Calculated properties

formula	symmetry	method	electron DOS effective mass [m_e]	effective density of states for electrons at room temperature [cm⁻³]	energy separation to the next conduction band [eV]	hole effective mass mh* [m_e]	density-of-states mass md* for holes [m_e]	effective valence band density of states (300 K) [cm⁻³]
Ca2MgTeO6	P21/c	r²SCAN	0.59	1.1e+19	1.06	5.5	9.0	6.7e+20